First-principles data

According to r²SCAN+rVV10, CuGaTeSe in I212121 has a slope of Eg versus pressure of 53.6 meV/GPa, a computed dE_g/d ln V of -3.44 eV, a computed direct-gap volume deformation potential aV of -3.44 eV and a bulk modulus of 64.2 GPa.

At the r2SCAN meta-GGA level, FePd4Cu3 in P4/mmm shows a maximum ρλ over the transport axes of 20.7 ×10⁻¹⁶ Ω m² and a current spin polarisation P of 65 %.